Computed values

We ran r2SCAN meta-GGA on crystalline Si3Ge (P-4m2) with 7.5×10²⁰ cm⁻³ of Be impurities at 6.25% Ge-site occupancy (ordered alloy phase, neutral dopant superlattice, r2SCAN cell parameters of the undoped host, -42m symmetry at the dopant) (remark: not checked against measurements) and found that its mean bond distance between the beryllium atom and its first neighbours is 2.233 angstrom, its deviation of the beryllium position from the ideal site is 0.00 angstrom and its mean NN distance dNN of the replaced atom (undoped host) is 2.396 angstrom.